Calculated properties

According to HSE06 ΔSCF on r²SCAN geometries, Ge on La's site next to interstitial O in hexagonal La2O3 (space group P-3m1) (charge -1, on the O site with 4 La at 2.37 to 2.45 Å, atom: Ge with 4 O at 1.74 to 1.80 Å, part of the defect) (remark: such values missed their lab check) has a Ge 2p core-level shift with respect to Ge_La in the +1 charge state of -0.73 eV.